First-principles data

Q: What does LAK on r2SCAN geometries give for a Zn atom (bonded to 4 O at 1.95 to 2.05 Å) in amorphous gallium zinc oxide with an atomic Ga:Zn ratio of 1:5 (defect-free quenched configuration #6) (remark: such values missed their lab check; a learned potential made the glass)?
A: The ⁶⁷Zn quadrupole coupling C_Q (eQV_zz/h) is -18.7 MHz.

Q: What does LAK on r2SCAN geometries give for a Zn atom (bonded to 4 O at 1.96 to 2.06 Å) (the higher in coupling of 2 such) in amorphous In-Zn oxide (In:Zn = 1:5) (defect-free, quenched sample 4) (remark: such values missed their lab check; a learned potential made the glass)?
A: The ⁶⁷Zn quadrupole coupling C_Q (eQV_zz/h) is 47.9 MHz.

Task: estimate the LAK on r2SCAN geometries result for a Zn atom (bonded to 3 O; to 4 O without the defect; 1.58 Å from the defect) at an O vacancy (charge 0; the missing O was bonded to 1 Ga and 2 Zn; nearest metals Zn at 1.6 Å, Zn at 1.6 Å, Ga at 1.6 Å, Zn at 3.3 Å and Zn at 3.4 Å) in amorphous gallium zinc oxide with an atomic Ga:Zn ratio of 1:2 (remark: such values missed their lab check; a learned potential made the glass).
Answer: ⁶⁷Zn quadrupole coupling C_Q (eQV_zz/h) -15.5 MHz

Q: What does LAK on r2SCAN geometries give for a Zn atom (bonded to 4 O; 3.49 Å from the defect) at an O vacancy holding one H (charge +1; as H on metal; the missing O was bonded to 1 Ga and 2 Zn; nearest metals Zn at 1.8 Å, Ga at 1.8 Å, Ga at 2.8 Å, Zn at 2.9 Å and Zn at 3.4 Å) in amorphous phase of In-Ga-Zn-O with 1:3:6 cation stoichiometry (remark: such values missed their lab check; a learned potential made the glass)?
A: The ⁶⁷Zn quadrupole coupling C_Q (eQV_zz/h) is 24.9 MHz.